| Formula | Space group | System | Method | Remark | Result |
|---|---|---|---|---|---|
| a single Na adatom on Si(111), with one H on each top Si atom | - | - | HSE06//r2SCAN+rVV10 | the same calculation in r2SCAN+rVV10 missed its lab check on barriers; the program warned about an electronic state | hopping diffusion barrier E_hop along the lowest-barrier direction 0.169 eV |
| chlorinated monoclinic HfO₂(1̄11) (2.3 terminal Cl nm⁻², 6.9 bridging Cl nm⁻²) | - | recoil ejection of O from the surface, O atom 3.14 Å below the topmost atom, with 4 O-Hf bonds to the surface, 13.65 eV recoil along the outward surface normal, 1.31 nm² cell, 0 K, single trajectory | r2SCAN molecular dynamics | - | kinetic energy of the oxygen atom's motion normal to the surface at 4.25 fs into the trajectory 12.65 eV; kinetic energy of the oxygen atom's motion normal to the surface at 8.78 fs into the trajectory 10.42 eV; kinetic energy of the oxygen atom's motion normal to the surface at 13.02 fs into the trajectory 7.67 eV; kinetic energy of the oxygen atom's motion normal to the surface at 19.13 fs into the trajectory 5.09 eV; kinetic energy of the oxygen atom's motion normal to the surface at 26.32 fs into the trajectory 4.40 eV; kinetic energy of the oxygen atom's motion normal to the surface at 32.56 fs into the trajectory 3.84 eV |
| the first transition state in the aqueous oxidation of the Si-Ge bond of Si(GeH3)(SiH3)(OH)-GeH3 (a cluster model of SiGe) by peracetic acid | - | 3 further explicit waters, etchant at 1 mol/L, multistep oxidation; at this point: Si-O forms and 2 H transfers | ωB97M-V/SMD//B3LYP-D4 | - | Si-Ge Wiberg bond order (bond to the leaving group) 0.91; IAO charge on the central Si atom 0.69 e; charge of the departing Ge atom in the intrinsic atomic orbital basis 0.17 e; forming-bond Si–O Wiberg index 0.24 |
| a-InGaZnO (In:Ga:Zn = 5:1:3) | - | O atom (bonded to 4 In; 3.57 Å from the defect) at an O vacancy (charge 0; the missing O was bonded to 4 In; nearest metals In at 1.8 Å, In at 1.9 Å, In at 1.9 Å, In at 3.6 Å and In at 3.7 Å) | LAK on r2SCAN geometries | such values missed their lab check; a learned potential made the glass; the sign means little, as η is near 1 | ¹⁷O quadrupolar coupling constant C_Q -3.24 MHz |
| low quartz (silicon(IV) oxide) | - | Si-site Ga adjacent to Si-site Zr, μ_tot(q = 0) = 1 μB, μ_tot(q = -1) = 0 μB | HISS | the pair isn't bound at some charges; such values missed their lab check | photon energy of vertical emission on electron capture at charge 0, if radiative 4.89 eV; E_abs for electron photoemission to the conduction band from q = -1 (vertical) 8.21 eV; classical (Franck-Condon) emission energy for radiative hole capture at charge -1 0.77 eV; E_opt (vertical), hole photoionization to the valence band from charge 0 4.08 eV |
| Si on the Cu site at the CSL interface between Al-terminated θ-CuAl₂(001) and N-terminated TaN(0001) in the WC structure | - | areal solute density 1/1.08 nm⁻², commensurate 3:15 surface cells, θ = 15°, ε(TaN) = 0.1%, -3.7% | RPBE | not checked against measurements; an idealized interface, with no sites tried inside the TaN | E_seg at the most stable segregation site, relative to a substitutional site in bulk CuAl₂ (negative if bound) -0.42 eV |
| zinc-blende InP | F-43m | Mg on In's site next to P on In's site, charge 0, spin 1/2, about C1 symmetry, nucleus: P with 3 In at 2.56 to 2.57 Å and 1 P at 2.64 Å, with the most spin | DD-PBE0 on HSE06 geometries | the isotropic part lacks core polarization | isotropic ³¹P hyperfine coupling constant 690 MHz; b(³¹P) (A∥ = a + 2b) 101 MHz |
| surface reaction SiH₂I₂_ad → SiHI₂_ad + H_ad on Si-terminated Mo₃Si(110) in the presence of 5.9 coadsorbed I per nm² | - | A = 1.35 nm² | r2SCAN+rVV10//rev-vdW-DF2 | the same calculation in rev-vdW-DF2 missed its lab check on clean surfaces' barriers; the layer rearranges into a higher form than its reference, and a lower one may exist; any barrier to entering the layer is left out | apparent activation energy relative to the gas-phase reactant 0.71 eV |
| cubic wolfram | Pm3̄n | interstitial I (Iᵢ) diffusion, I adjacent to 10 W at the highest saddle of the three-dimensional diffusion path, with host W shifted out of lattice positions | r2SCAN | - | lower local-mode energy ħω_⊥ of iodine transverse to the path (frozen host) 26 meV; upper local-mode energy ħω_⊥ of iodine transverse to the path (frozen host) 44 meV |
| reaction HCOOH* → HCO* + OH* on Ru(0001) precovered with 1.3 dmbd per nm² | - | 1.59 nm² cell, dmbd: 2,3-dimethylbutadiene | rev-vdW-DF2 | this method missed its lab check on clean surfaces' barriers; an adsorbed state may be short-lived | reverse E_a relative to isolated adsorbed products 0.61 eV |
| short-circuited Rh(111)/Hf₀.₅Zr₀.₅O₂(111)/Rh(111) capacitor with the film in the ferroelectric Pca2_1 phase | - | 6 cation planes thick, ordered alloy, fcc Rh strained to fit the film, abrupt single-domain model, polarization counted from cubic fluorite, with 1/2 N added for each outermost cation at its top interface, polarized toward the top interface | r2SCAN+rVV10 | not checked against measurements | out-of-plane polarization at the film center normalized to the bulk value 113 % |
| near-interface Si dangling bond with three O neighbours in SiO₂/Si(001) (model 3) | - | 3.6 Å into the amorphous SiO2 from interface 2, total charge 0, reaction: Si-H + NH3 → Si-NH2 + H2 | r2SCAN | one path at one site in one model; the products have a lower arrangement; not checked against measurements | E_a,rev 1.68 eV |
| N-modified Mo(110) (14.3 N nm⁻² added to the bare surface) | - | recoil ejection of N from the surface, momentum imparted along the outward normal to the topmost atom, N, held to the surface by 2 N-Mo bonds, 0.84 nm² surface cell at 0 K | RPBE on r2SCAN geometries | the same calculation in r2SCAN missed its lab check on differences between elements' cohesive energies | energy to remove a neutral N atom to infinity without relaxation 6.76 eV |
| the reaction SiClI3* → SiI3* + Cl* on Mo/Si-terminated tetragonal MoSi2(110) | - | - | harmonic transition-state theory on r2SCAN+rVV10//rev-vdW-DF2 | the same calculation in rev-vdW-DF2 missed its lab check on barriers | log10 of the forward rate coefficient in s⁻¹ at 200 °C 6.5; log10 of the forward rate coefficient in s⁻¹ at 300 °C 7.6; log10 of the forward rate coefficient in s⁻¹ at 400 °C 8.3; log10 of the reverse reaction rate per site in s⁻¹ at unit coverages and 300 °C 2.4; log10 γ at 300 °C, γ = reaction probability per gas-surface collision 0.0 |
| a-InGaZnO (In:Ga:Zn = 4:1:1) | - | Ga atom (bonded to 4 O; 3.84 Å from the defect) at interstitial H (charge -1; as H on metal; nearest metals Zn at 1.8 Å, In at 1.8 Å, Zn at 3.2 Å, Ga at 3.4 Å and Ga at 3.7 Å) | r2SCAN | not checked against measurements; a learned potential made the glass; usually not the lowest form at this charge; includes a lasting rearrangement of the glass; without the cell's charged background, about 0.2 eV higher per unit of positive charge; with the core hole its sign may differ | Ga 1s binding energy shift without final-state effects, relative to the Ga average in the defect-free film -0.05 eV; change in the atom's initial-state Ga 1s binding energy on introducing the defect 0.01 eV |
| initially bare Al(110), then modified (added F: 1.1 per nm²) | - | recoil ejection of F from the surface, kick along the outward normal to the F atom, which has 1 F-Al bond to the surface and is outermost, 0.90 nm² cell at 0 K, one trajectory after a recoil of 6.581 eV | r2SCAN molecular dynamics | the fragment may still share charge with the slab where its flight was stopped | potential energy gained by the system at time 74.97 fs 5.37 eV |